DFT results

cubic Lu₆Al₂N (space group Fm3̄m)
functional: PET-OMAD-S (machine-learned potential)
V/N: 21.7 Å³/atom

triclinic TlSbSe₂ (space group P1), S on the Se site (site 2 of 4), site fraction 1/24
functional: DFT-r2SCAN
cell length a: 4.125 Å
b: 9.205 Å
c lattice constant: 12.97 Å
mean dopant–neighbour distance over the 5 closest atoms: 3.024 Å
relative change in volume per atom: -0.222 %

Sc3PdAl3Si2 (space group P31m), As substituting for Si, 1 in 6
functional: DFT-HSE06
ΔE_sub: -0.30 eV

tetragonal BaPt₂As₂ (space group I4/mmm)
functional: DFT-PBEsol
density of states within about 0.2 eV of the Fermi energy: 0.581 states/eV per atom